Simulation summary

When the band of the Si-O stretch of OH bonded to Si (the higher in wavenumber of 2 such; one mode per cell) at the reacting site before the step O-Hf(C5H5)(NMe2)2* → O-HfH(C5H5)(NMe2)* + MeN=CH2 (earlier: HfCp(NMe2)3 binds at O-H and loses NMe2 as HNMe2) on α-cristobalite SiO2(101) with 4.9 single silanols per nm² (1.6 nm² cell) is calculated with DFT-PBEsol (remark: such values missed their lab check in r2SCAN+rVV10), the harmonic wavenumber is 981 cm-1.